First-principles data

We ran B3LYP-D3(BJ) energies with OrbMol vibrations in transition-state theory and a hole-coating simulation on GeHMe2(N1CCCC1), 210 °C and found that its log₁₀ θ (slower surface) is -8.04.

We ran HSE06 on Ba3O(CO4) (Pnma) and found that its calculated energy gap is 5.16 eV.

We ran HSE06 on Pb2PdBr6 (#14) and found that its calculated energy gap is 1.79 eV.

When Sb3O4Cl (#13) is calculated with r2SCAN, the volume per atom is 18.3 Å3/atom.

We ran r2SCAN+rVV10 on AgPaTe3 (#63) and found that its ρ is 8.23 g/cm^3, its cohesive energy is 4.19 eV atom⁻¹ and its D(E_F) is 0.204 per eV per atom.

When the (001) surface of Sm3Co2Ge4 (C2/m) is calculated with RPBE, the hydrogen adsorption energy calculated with the RPBE functional is -0.79 eV, the E_ads of CH3 (RPBE) is 0.29 eV and the relative adsorption energy E_ad(H) − E_ad(CH3) at the RPBE level is -1.07 eV.

When SiNI (Pca21) is calculated with r2SCAN+D4, the ΔH_f is -0.86 eV atom⁻¹.

When lithium hexafluorobismuthate (LiBiF6) (#148) is calculated with HSE06, the calculated E_g (direct) is 5.20 eV.

When SrLa2S3F2 (#129) is calculated with HSE06, the calculated energy gap is 2.43 eV.

When In2O3: In2O3 with 1 F and 2 H added, structure a66fb0 is calculated with r2SCAN, the energy relative to the initial configuration is -0.75 eV.

We ran RPBE with the computational hydrogen electrode on Pt/Ru(0001) with an interlayer of Rh and −1.2% strain on the slab and found that its oxygen reduction overpotential is 0.554 V and its overpotential for HER is 0.14 V.

When 0.6-micron-thick Al3InAs4 with 2E15/cm³ doping is calculated with VASP (mBJ) (remark: an upper limit), the log10 of the tunneling current density at breakdown is -20 A/cm².

We ran r2SCAN on the Y2MgNi2 (100) surface (#127) (spin polarization neglected) and found that its E_vac − E_F is 3.45 eV.

We ran r2SCAN on the LaNi2B2 (001) surface (#139) (spin polarization neglected) and found that its surface energy σ is 1.61 J/m^2.

We ran r2SCAN+rVV10 on the LiCe2Os (100) surface (#225) and found that its E_vac − E_F is 2.57 eV.

We ran r2SCAN+D4 on 3R-gallium(II) selenide and found that its ρ is 5.01 g/cm^3 and its ΔE vs. competing phases is -92 meV/atom. Measurements on GaSe (hexagonal, P63/mmc) find a density of 5.03 g/cm³.

We ran our DFT code (PBEsol) on Si: silicon with 3 B, 1 N and 1 H added, and 3 Si removed, in charge state −2, structure 1097fb and found that its energy relative to the initial configuration is -0.09 eV.

When the BiICl2 (11-2) surface (#12) is calculated with optB86b-vdW, the surface energy σ is 0.22 J/m^2.

When CdTe, doped with 10^18.35 cm⁻³ As, grown at 950 °C with anion share 0.42 is calculated with HSE (33% exact exchange) defect energies in mass action, the log10 of the hole concentration in cm⁻³ is 17.95, the log10 of the compensating charge density in e/cm³ is 16.59 and the supersaturation (μ − μ_sat) is -0.258 eV.

We ran r2SCAN on HgPtV2O8 (C2/m) and found that its calculated energy gap is 2.15 eV.

When C15 LaMg2 (Fd-3m) is calculated with r2SCAN, the calculated energy gap is 0.00 eV. When it is measured, the band gap is 0 eV (C15, a metal, no gap).

We ran our DFT code (LDA) on zinc-blende SiC(111) with CN bound to its Si face (strain −3%) (remark: counted from the hydrogen-terminated face) and found that its surface stress change Δτ is -3.36 N/m.

We ran r2SCAN on 3R-CuRhO2 and found that its shear modulus of elasticity is 49 GPa and its modulus of elasticity is 134 GPa.

We ran RPBE on the (100) surface of NbRhSb (Pnma) and found that its hydrogen adsorption energy calculated with the RPBE functional is -0.25 eV, its E_ads of CH3 (RPBE) is 0.83 eV and its relative adsorption energy E_ad(H) − E_ad(CH3) at the RPBE level is -1.07 eV.